crystal, space group, functional, formation energy [eV/atom]
HfSnO₄, "P4̄m2, tetragonal", SevenNet-l3i5+D3(BJ) (machine-learned potential), -2.59
Ag3Cu3SnP, Pmm2, DFT (PBE), 0.12